First-principles data

- InGaZnO₄ (amorphous, quench rate = 270 K/ps), Ga atom (with a share of the trapped electrons; neighbours O at 1.89, 1.92, 2.09 and 2.28 Å; nearest metal In at 3.01 Å; 1.72 Å from the defect) at an O vacancy (charge 0; the missing O was bonded to 2 In and 1 Ga; nearest metals Ga at 1.7 Å, In at 2.0 Å, In at 2.5 Å, Zn at 2.9 Å and In at 3.0 Å): HSE06 on r²SCAN geometries (remark: such values missed their lab check; a learned potential made the glass) ⁷¹Ga C_Q 17.5 MHz, EFG asymmetry parameter η 0.44